interstitial C near the interface of nitrided SiO2 on 4H-SiC(11-20), 2.3 Å into the 4H-SiC from interface 2, bonded to 1 C + 1 N + 1 Si at charge +2, bonded to 4 Si at charge -1
functional: HSE06
remark: one site in one model; the defect moves or rebonds away from this site; its depth differs with its charge; this method missed its lab check
C-13 isotropic hyperfine constant (A_iso) on the maximum-spin atom, charge state -1: 70.9 MHz